Crystal & Space group & Functional & Result \\
\hline
rhombohedral ordered RuGe0.25Si0.75 & R3, no. 146 & PBEsol & average volume per atom 13.2 Å³/atom \\
trigonal PtHf4C4Sn & P3m1, no. 156 & AM05 & calculated bandgap 0.00 eV \\
CsNaPb2Cl6 & P4/mmm & PBE & average volume per atom 37.6 Å³/atom \\
trigonal Ga3InAl2N6 & P31m, no. 157 & PET-OMat-S (machine-learned potential) & polycrystalline shear modulus in the Voigt-Reuss-Hill approximation 103.3 GPa; isotropic Young's modulus in the Voigt–Reuss–Hill (VRH) scheme 256.6 GPa; C11 316.3 GPa; C12 107.2 GPa; C13 78.43 GPa; C33 333.2 GPa \\